crystal & space group & system & theory & remark & result & measured \\
\hline
ordered Si$_{2.5}$Ge$_{0.5}$C$_{2}$ & I-4 & - & r2SCAN+rVV10 & - & energy of formation -0.03 eV/atom & - \\
MgCu$_{2}$WO$_{6}$ & R3 & - & DFT (LDA) & doubtful: it includes the strain energy of another functional's geometry & energy of formation -1.88 eV/atom & - \\
Mg$_{4}$Pd$_{6}$SbAs & C2/m & - & DFT-PBEsol & - & density of states within about 0.4 eV of the Fermi level 0.350 states/eV per atom; shear modulus (Hill average) 34.43 GPa; Young's modulus (Hill average) 94.20 GPa; highest zone-centre vibration of the computed cell 290.7 cm⁻¹; energy of mixing from Mg2Pd3Sb and Mg2Pd3As in the P-3m1 structure 0.141 meV/atom; Poisson's ratio (Hill average) 0.368 & - \\
H & I4/mmm & at 3 GPa & rVV10 & - & calculated smallest direct gap 7.982 eV & H2 (solid, P63/mmc) at ambient pressure: optical gap 11.1 eV (solid hydrogen, absorption edge, approximate) \\
CdIn$_{2}$SiAs$_{2}$P$_{2}$ & Fmm2 & - & DFT-PBEsol & - & calculated band gap 0.68 eV & - \\
V$_{2}$TiSiC$_{4}$ & P3m1 & uniaxial strain ε = +2.25% along [0001] & MS-PBEl & - & density of states within about 0.2 eV of the Fermi level 0.473 states/eV per atom; energy relative to the unstrained cell 4.486 meV/atom; uniaxial stress, positive in tension 5.431 GPa & - \\
Sn$_{2}$PtS$_{3}$Se$_{3}$ & Cm & under 2 GPa & hybrid DFT (HSE06) & - & calculated smallest direct gap 1.807 eV & - \\
Ta2CSe2 & R-3m & - & HSE06+D3(BJ) & - & volume 16.2 Å³/atom & - \\